Computed values

crystal  symmetry  method  bandgap calculated with the HSE06 hybrid functional [eV]
Ga2Cr3O8  C2/m  HSE06  1.70
AgMnF3  R-3c  HSE06  2.79
Cu2CoAlS4  P-4m2  HSE06  0.00
Li3CrMnP2  Pmm2  HSE06  0.55